Simulation summary

| crystal | symmetry | method | remark | result |
|---|---|---|---|---|
| Ge/Si0.25Ge0.75 on Ge0.90625Sn0.09375(110) | - | HSE06 with spin–orbit coupling | - | conduction-band edge of Si0.25Ge0.75 above that of Ge -0.0264 eV; valence-band edge of Ge above that of Si0.25Ge0.75 0.141 eV; calculated energy gap of Ge 0.442 eV; calculated energy gap of Si0.25Ge0.75 0.557 eV |
| P63/mmc Os (10-10)/P4/nbm BaAl2Te4 (100) | - | r²SCAN+rVV10 | - | shortest film–substrate distance 2.49 Å; potential step due to the interface dipole 0.718 eV |
| P-3m1 BaMg2P2(10-11) on P-3m1 BaMg2Sb2(0001) | - | r²SCAN+rVV10 with HSE06 band edges | - | valence-band edge of BaMg2P2 above that of BaMg2Sb2 -0.385 eV; conduction-band edge of BaMg2P2 above that of BaMg2Sb2 0.205 eV |
| Fm-3m CsH(111) on Fm-3m CaF2(111) | - | r²SCAN+rVV10 with HSE06 band edges | - | valence-band edge of CsH above that of CaF2 7.45 eV; conduction-band edge of CsH above that of CaF2 1.17 eV |
| Pm-3m KMgF3(100) on P-4m2 InGaAs2(100) [zincblende (110)] | - | r²SCAN+rVV10 with HSE06 band edges | - | valence-band edge of KMgF3 above that of InGaAs2 -4.71 eV; conduction-band edge of KMgF3 above that of InGaAs2 4.53 eV |
| Cmcm ZrGe2 (010)/Fm-3m SnTe (110) | - | r²SCAN+rVV10 | this method failed a lab check: work of separation | separation work 1.32 J m-2 |
| PtSTe/SnSe2 bilayer | - | r²SCAN+rVV10 | unreliable, as it has next to no gap | interface binding energy 13.9 meV Å⁻²; interlayer separation 3.66 Å; interface dipole barrier -0.282 eV |
| P63/mmc Mg (0001)/Fm-3m K2O (111) | - | r²SCAN+rVV10 | - | shortest film–substrate distance 3.74 Å; potential step due to the interface dipole 1.78 eV |
| Pna21 MgSiN2 (120)/Pnna BiTaO4 (100), fit 2 | - | r²SCAN+rVV10 | - | separation work 2.56 J m-2; shortest film–substrate distance 1.67 Å |
| Im-3m Cs (110)/C2/c SnNb2O6 (100) | - | r²SCAN+rVV10 | - | shortest film–substrate distance 2.76 Å; potential step due to the interface dipole -1.27 eV |
| Pm-3m HfIr3 (100)/Fm-3m TmN (100) | - | r²SCAN+rVV10 | this method failed a lab check: work of separation | separation work 2.31 J m-2 |
| SrFI/ZrSe3 bilayer | - | r²SCAN+rVV10 with HSE06 band edges | this method failed a lab check: barrier for holes | valence-band edge of ZrSe3 above that of SrFI 1.42 eV |
| Pnma BaCu2S2 (001)/P-3m1 SrMg2Sb2 (0001) | - | r²SCAN+rVV10 | - | separation work 1.27 J m-2; shortest film–substrate distance 2.46 Å; potential step due to the interface dipole 1.05 eV |
| P21/c LaTaO4 (100)/Fm-3m Li2Te (110) | - | r²SCAN+rVV10 | - | separation work 0.672 J m-2; shortest film–substrate distance 1.85 Å; potential step due to the interface dipole -0.200 eV |
| In0.125Ga0.875P/AlP on AlAs0.125P0.875(110) | - | HSE06 with spin–orbit coupling | - | conduction-band edge of AlP above that of In0.125Ga0.875P -0.572 eV; valence-band edge of In0.125Ga0.875P above that of AlP 0.611 eV; calculated energy gap of In0.125Ga0.875P 2.19 eV; calculated energy gap of AlP 2.23 eV |
| Im-3m W(110) on P4/nbm BaAl2Te4(100) | - | r²SCAN+rVV10 | this method failed a lab check: work of separation | separation work 2.00 J m-2 |
| Pa-3 PtAs2(110) on I-42d CuInSe2(110) | - | r²SCAN+rVV10 with HSE06 band edges | - | conduction-band edge of PtAs2 above that of CuInSe2 0.153 eV |
| Bi on a GaSb (100) substrate | - | r²SCAN | - | γ_int 0.484 J m-2 |
| Y2Si2O7 (110)–Rh (001) interface | - | r²SCAN+rVV10 with HSE06 band edges | - | n-type SBH 2.86 eV |
| In0.1875Ga0.8125As0.3125Sb0.6875/InAs on InAs(001) | - | HSE06 with spin–orbit coupling | - | conduction-band edge of InAs above that of In0.1875Ga0.8125As0.3125Sb0.6875 -0.538 eV; valence-band edge of In0.1875Ga0.8125As0.3125Sb0.6875 above that of InAs 0.498 eV; calculated energy gap of In0.1875Ga0.8125As0.3125Sb0.6875 0.340 eV; calculated energy gap of InAs 0.300 eV |
| PtSeTe/BiClTe bilayer | - | r²SCAN+rVV10 with HSE06 band edges | this method failed a lab check: barrier for holes | valence-band edge of BiClTe above that of PtSeTe -1.10 eV |
| MgTi4N5 | Immm | r²SCAN | - | volumetric mass density 4.99 g/cm3; E_hull (compound itself excluded from the hull) 7 meV atom⁻¹; cohesive energy of the solid 6.24 eV per atom; total density of states (TDOS) at EF 0.30 per eV per atom |
| Fm-3m TaN (100)/Fm-3m KBr (100) | - | r²SCAN+rVV10 | - | shortest film–substrate distance 3.06 Å; potential step due to the interface dipole 0.788 eV |
| P63/mmc Co(0001) on P21/m ZrS3(001) | - | r²SCAN+rVV10 | - | shortest film–substrate distance 2.16 Å; potential step due to the interface dipole 0.298 eV |
| I4/mcm CuAl2 (101)/P63/m PrBr3 (10-10) | - | r²SCAN+rVV10 | - | shortest film–substrate distance 2.62 Å; potential step due to the interface dipole 0.410 eV |
| CoSi2 on a Si (110) substrate | - | r²SCAN | - | γ_int 1.08 J m-2 |
| P4/nmm PbBrF(001) on F-43m ScPdSb(100) | - | r²SCAN+rVV10 with HSE06 band edges | - | valence-band edge of PbBrF above that of ScPdSb -3.54 eV; conduction-band edge of PbBrF above that of ScPdSb -0.683 eV |
| I41md TaP (001)/P3221 SiO2 (01-11) interface | - | r²SCAN+rVV10 with HSE06 band edges | this method failed a lab check: a barrier's change between two metals on one substrate | n-type SBH 2.40 eV; p-type SBH 5.46 eV |
| I4/m CsAgO (100)/Pnma LaYO3 (110) junction | - | r²SCAN+rVV10 with HSE06 band edges | - | valence-band edge of CsAgO above that of LaYO3 0.794 eV; conduction-band edge of CsAgO above that of LaYO3 -2.83 eV |
| Hg0.125Mg0.875S/Hg0.3125Mg0.6875Se on InP(110) | - | HSE06 with spin–orbit coupling | - | conduction-band edge of Hg0.3125Mg0.6875Se above that of Hg0.125Mg0.875S -0.334 eV; valence-band edge of Hg0.125Mg0.875S above that of Hg0.3125Mg0.6875Se -0.740 eV; calculated energy gap of Hg0.125Mg0.875S 2.97 eV; calculated energy gap of Hg0.3125Mg0.6875Se 1.90 eV |
| P213 CoSi (110)/P4/nmm BaZrN2 (001), fit 2 | - | r²SCAN+rVV10 | this method failed a lab check: work of separation | separation work 1.73 J m-2 |
| P63/mmc Mg (0001)/P63/mmc Lu (0001) | - | r²SCAN+rVV10 | - | separation work 2.00 J m-2; shortest film–substrate distance 3.06 Å; contact potential difference 0.310 eV |